| crystal | case | method | remark | result |
|---|---|---|---|---|
| single Rh atom on free-standing monolayer 1H-TaS2 with a single Ta vacancy | adsorbed state, 47-atom supercell of the sheet | rev-vdW-DF2 | - | work function (on the atom's side) 5.85 eV |
| isolated As⁰–Zr⁰ atom pair | lowest electronic state obtained, classical binary collision, repulsive part of the potential only, energy in the centre-of-mass frame | scalar-relativistic r2SCAN | not checked against measurements | momentum-transfer cross section (at 100 eV) 4.52 Å²; momentum-transfer cross section (at 300 eV) 2.78 Å²; momentum-transfer cross section (at 1000 eV) 1.48 Å²; momentum-transfer cross section (at 3000 eV) 0.789 Å² |